First-principles data

At the r²SCAN level, the neutral Se vacancy (next to 2 Ti and 1 V) in a sheet of TiV2Se6 (supercell size: 27 atoms) shows a mean density of states in a window of roughly ±0.4 eV centred on E_F of 0.303 states/eV per atom, a spin polarization around the Fermi energy of 74.15 %, a total spin moment per cell of 8 μ_B and a maximum local spin moment of 1.551 μ_B.
At the PET-OMat-S (machine-learned potential) level, ordered Ga0.6Al0.4P(100) surface (C2) (4.3 Å slab) shows a γ_surf of 1.23 J/m2.
At the PBEsol level, a P substitutional on S (next to 6 Y) in SrY2S3 (P-3m1) (site fraction 1/12) shows a substitution energy of 0.56 eV.
According to r²SCAN+rVV10, the (001) surface of orthorhombic CaZrO3 (Pnma) (11.1 Å film) has an ionization potential of 6.16 eV.
According to PBEsol, VPt4(110) surface (I4/m) (8.7 Å slab) has a γ_surf of 2.52 J/m2.
According to r²SCAN+rVV10, Y2Au2Bi(100) surface (P4/mbm) (11.8 Å slab) has a γ_surf of 1.30 J/m2.
According to MACE-MPA-0+D3(BJ) (machine-learned potential), AuCuGa2O4 (P-6m2) has a G_H of 48.54 GPa, a VRH Young's modulus of 130.2 GPa, an elastic tensor component C11 of 200.2 GPa, an elastic tensor component C12 of 79.42 GPa, an elastic tensor component C13 of 89.63 GPa and an elastic tensor component C33 of 350.8 GPa.
According to MS-PBEl, Ta substituting for Ti in ZrTiSi2O8 (Cm) (1 in 4) (remark: doubtful: the moment doesn't fit the electron count, so bands are partly filled on this k-mesh) has a total spin moment per cell of 0.767 μ_B and a maximum local spin moment of 0.671 μ_B.
According to N12, La4NiPdN4 (Cmmm) has a theoretical energy gap of 0.00 eV.
At the PBEsol level, ordered ScSe0.8S0.2(100) surface (I4/m) (8.5 Å slab) shows a theoretical energy gap of 0.00 eV.
At the r²SCAN level, SrCuGa2Al(100) surface (I-4m2) (4.2 Å slab) shows a mean density of states in a window of roughly ±0.2 eV centred on E_F of 0.536 states/eV per atom.
According to r²SCAN, CsCuSe(100) surface (Cmcm) (10.9 Å slab) has a γ_surf of 0.29 J/m2.